First-principles data

r2SCAN+rVV10 run on Sb2PoSe2 (space group R3m) finished: states at Fermi level with spin-orbit coupling = 0.004 per eV per atom
r2SCAN+rVV10 run on Rb₂MgGaSb₂ (space group Ibam) finished: interband ε2 (0.5 eV) = 0.08, interband ε2 (0.75 eV) = 0.15, interband ε2 (1 eV) = 0.17, interband ε2 (1.25 eV) = 0.52, interband ε2 (1.5 eV) = 6.7, interband ε2 (2 eV) = 13
DFT-r2SCAN run on Hf3NiRh2Ga3 (space group P-62m) finished: mean Bader basin volume (Hf) = 13.4 Å³, mean Bader basin volume (Ni) = 14.9 Å³, mean Bader basin volume (Rh) = 21.0 Å³, mean Bader basin volume (Ga) = 15.9 Å³
r2SCAN+rVV10 run on Mg(ClO₃)₂·2H₂O (space group P2₁/c) finished: hole density of states mass = 3.5 m_e, effective density of valence states at 300 K = 1.7e+20 per cm³, distance to the next valence band = 0.00 eV
DFT-r2SCAN run on Ca₂Au₃Ga (space group Cm) finished: resistivity times mean free path along worst axis = 25.9 ×10⁻¹⁶ Ω m²
DFT-r2SCAN run on Cu₃ScTe₃ (space group R3̄) finished: mean Bader charge (Cu) = 0.23 e, mean Bader charge (Sc) = 1.65 e, mean Bader charge (Te) = -0.77 e
r2SCAN+rVV10 run on KLaHg₂Cl₈ (space group P1̄) finished: mean Bader basin volume (K) = 21.3 Å³, mean Bader basin volume (La) = 21.0 Å³, mean Bader basin volume (Hg) = 22.9 Å³, mean Bader basin volume (Cl) = 33.1 Å³
DFT-r2SCAN run on Y₃Sn₄ (space group Cmcm) finished: absorption of a small sphere in water (400 to 700 nm) = 13 μm²/μm³, absorption of a small sphere in water (700 to 1350 nm) = 4.6 μm²/μm³
r2SCAN+rVV10 run on SnIrTe₄ (space group C2/m) finished: bulk modulus = 50 GPa
DFT-HSE06 run on Pt₅AlP (space group P4/mmm) finished: calculated band gap = 0.00 eV
DFT-r2SCAN run on Y₂WMnSi₂C (space group Cm) finished: elastic constant (C46) = 3.8 GPa
r2SCAN+rVV10 run on Rb₂BeI₄ (space group P2₁/m) finished: energy of formation = -1.29 eV per atom
DFT-r2SCAN run on La₃HfP₄ (space group Cmmm) finished: states at Fermi level with spin-orbit coupling = 0.24 per eV per atom, cohesive energy with spin-orbit coupling = 5.55 eV/atom
r2SCAN shifted to the HSE06 gap run on KNa₄CuO₂S (space group P4/mmm) finished: refractive index at 589 nm (across c) = 1.80, refractive index at 589 nm (along c) = 1.83
DFT-r2SCAN run on Sr₂MnMoN₄ (space group Pmmn) finished: field gradient Vzz (Sr) = 9.13 ×10²¹ V/m², field gradient's asymmetry (Sr) = 0.72, quadrupole coupling size (Sr) = 67.4 MHz, highest NQR line (Sr) = 10.7 MHz, field gradient Vzz (Mn) = -3.37 ×10²¹ V/m², field gradient's asymmetry (Mn) = 0.46
DFT-r2SCAN run on Ti₄Mo₅ (space group C2/m) finished: nearest neighbours (Mo–Mo) = 2.58 Å, nearest neighbours (Ti–Mo) = 2.68 Å
r2SCAN+rVV10 run on Cs₃Tl₂Cl₉ (cesium enneachlorodithallate(III)) (space group R3̄c) finished: bulk over shear modulus = 1.93, longitudinal sound speed = 2.65 km/s, transverse sound speed = 1.47 km/s, mean sound speed = 1.63 km/s, Debye temperature = 156 K, minimum lattice thermal conductivity = 0.32 W/(m K)
DFT-r2SCAN run on Ag2HfF6 (space group P-62m) finished: shear modulus = 19.3 GPa, Young's modulus = 54.1 GPa, Poisson ratio = 0.40, density = 7.57 g/cm³, hydrostatic bulk modulus = 89.4 GPa, universal anisotropy index = 1.2
r2SCAN+rVV10 shifted to the HSE06 gap run on AgBSe₂ (space group P1̄) finished: calculated onset above band gap = 0.20 eV, onset of direct absorption at 10 per μm = 2.61 eV, direct absorption at 589 nm = 0.00 per μm, efficiency of an ideal solar cell 0.5 μm thick by direct absorption = 10.8 %
DFT-r2SCAN run on ZnIr₂S₄ (space group Fd3̄m) finished: gap slope with pressure = 6.0 meV/GPa, calculated gap slope with log volume = -0.73 eV, calculated least direct gap slope with log volume = -0.59 eV, hydrostatic bulk modulus = 122 GPa
r2SCAN shifted to the HSE06 gap run on scheelite-type KTcO4 (space group I41/a) finished: onset of direct absorption at 1 per μm = 4.92 eV, calculated onset above band gap = 0.14 eV, onset of direct absorption at 10 per μm = 4.99 eV, direct absorption at 589 nm = 0.00 per μm, efficiency of an ideal solar cell 0.5 μm thick by direct absorption = 0.0 %
r2SCAN+rVV10 shifted to the HSE06 gap run on Rb₂K₂ZnBi₂ (space group R3̄m) finished: refractive index at 589 nm (across c) = 2.64, refractive index at 589 nm (along c) = 4.29
r2SCAN shifted to the HSE06 gap run on CaY₂HfO₆ (space group R3) finished: onset of direct absorption at 1 per μm = 6.41 eV, calculated onset above band gap = 0.15 eV, onset of direct absorption at 10 per μm = 6.60 eV, direct absorption at 589 nm = 0.00 per μm, efficiency of an ideal solar cell 0.5 μm thick by direct absorption = 0.0 %
DFT-r2SCAN run on MgInGa2 (space group P4/mmm) finished: states at the Fermi level per eV per atom of its element (In 5s) = 0.11, states at the Fermi level per eV per atom of its element (In 5p) = 0.26, states at the Fermi level per eV per atom of its element (Ga 4s) = 0.12, states at the Fermi level per eV per atom of its element (Ga 4p) = 0.31